{"compound": "SiH₂OC(CH₃)(CHC(CH₃)(O))* → acac* + SiH₂* on Cu(111)", "system": "acac: acetylacetonate", "method": "rev-vdW-DF2", "O-Si bond length in the transition state (breaking bond) [angstrom]": 2.62, "absolute value of the transition-state imaginary frequency, frozen slab [cm⁻¹]": 63, "q_Bader(ads) at the TS [e]": -0.45, "ZPE correction to the forward barrier [eV]": -0.05}
{"compound": "SiHOC(CH₃)(CHC(CH₃)(O))* → acac* + SiH* on Ni(111)", "system": "acac: acetylacetonate", "method": "rev-vdW-DF2", "O-Si bond length in the transition state (breaking bond) [angstrom]": 2.38, "absolute value of the transition-state imaginary frequency, frozen slab [cm⁻¹]": 123, "q_Bader(ads) at the TS [e]": -0.21, "ZPE correction to the forward barrier [eV]": -0.02}
{"compound": "conversion of the SiCl₂OC(CH₃)(CHC(CH₃)(O)) adsorbate to acetylacetonate and SiCl₂ adspecies at the Si-terminated (111) face of CoSi₂", "system": "acac: acetylacetonate", "method": "rev-vdW-DF2", "O-Si bond length in the transition state (breaking bond) [angstrom]": 2.36, "absolute value of the transition-state imaginary frequency, frozen slab [cm⁻¹]": 120, "q_Bader(ads) at the TS [e]": -0.86, "ZPE correction to the forward barrier [eV]": -0.04}
{"compound": "the reaction SiI3OH* → SiI3* + OH* on Si-terminated Mo3Si(110)", "method": "rev-vdW-DF2", "remark": "DFT didn't follow the whole path", "O-Si bond length in the transition state (breaking bond) [angstrom]": 1.84, "absolute value of the transition-state imaginary frequency, frozen slab [cm⁻¹]": 88, "q_Bader(ads) at the TS [e]": -1.00, "ZPE correction to the forward barrier [eV]": -0.03}
{"compound": "*SiOH → *OH + *Si over Mo(321)", "method": "rev-vdW-DF2", "O-Si bond length in the transition state (breaking bond) [angstrom]": 2.09, "absolute value of the transition-state imaginary frequency, frozen slab [cm⁻¹]": 153, "q_Bader(ads) at the TS [e]": -0.69, "ZPE correction to the forward barrier [eV]": -0.03}
{"compound": "SiOC(CF₃)(CHC(CF₃)(O))* → hfac* + Si* on the Ru(0001) surface", "system": "hfac: hexafluoroacetylacetonate", "method": "rev-vdW-DF2", "O-Si bond length in the transition state (breaking bond) [angstrom]": 2.74, "absolute value of the transition-state imaginary frequency, frozen slab [cm⁻¹]": 67, "q_Bader(ads) at the TS [e]": -0.82, "ZPE correction to the forward barrier [eV]": -0.02}
{"compound": "the reaction SiH2OCH(CH2N(CH3)2)(CH3)* → dmap* + SiH2* on Si-terminated NiSi2(111)", "system": "dmap: 1-dimethylamino-2-propoxide", "method": "rev-vdW-DF2", "O-Si bond length in the transition state (breaking bond) [angstrom]": 2.14, "absolute value of the transition-state imaginary frequency, frozen slab [cm⁻¹]": 42, "q_Bader(ads) at the TS [e]": -0.34, "ZPE correction to the forward barrier [eV]": -0.08}
{"compound": "SiHOC(CH₃)(CHC(CH₃)(O))* → acac* + SiH* on the Ru/Si-terminated (110) surface of CsCl-type RuSi", "system": "acac: acetylacetonate", "method": "rev-vdW-DF2", "remark": "close to its periodic image, so may depend on the cell's size", "O-Si bond length in the transition state (breaking bond) [angstrom]": 2.35, "absolute value of the transition-state imaginary frequency, frozen slab [cm⁻¹]": 135, "q_Bader(ads) at the TS [e]": -1.14, "ZPE correction to the forward barrier [eV]": -0.03}
{"compound": "SiO* → O* + Si* on Rh(211)", "method": "rev-vdW-DF2", "O-Si bond length in the transition state (breaking bond) [angstrom]": 2.46, "absolute value of the transition-state imaginary frequency, frozen slab [cm⁻¹]": 185, "q_Bader(ads) at the TS [e]": 0.05, "ZPE correction to the forward barrier [eV]": -0.03}
{"compound": "SiOCH₃* → CH₃O* + Si* step on the Si-terminated TaSi₂(10-12) slab", "method": "rev-vdW-DF2", "O-Si bond length in the transition state (breaking bond) [angstrom]": 1.82, "absolute value of the transition-state imaginary frequency, frozen slab [cm⁻¹]": 75, "q_Bader(ads) at the TS [e]": -0.54, "ZPE correction to the forward barrier [eV]": -0.02}
{"compound": "SiO_ads → O_ads + Si_ads step on the Si-terminated Mo₅Si₃(110) surface", "method": "rev-vdW-DF2", "O-Si bond length in the transition state (breaking bond) [angstrom]": 2.30, "absolute value of the transition-state imaginary frequency, frozen slab [cm⁻¹]": 183, "q_Bader(ads) at the TS [e]": -0.71, "ZPE correction to the forward barrier [eV]": -0.03}